bcc tungsten (110) junction containing 7 hydrogen atoms per square nanometre at the interface, written bottom/top, parallel close-packed rows by r2SCAN (remark: an idealized interface) => mean net Bader charge on interlayer H -0.43 e, shortest hydrogen-tungsten distance 1.88 Å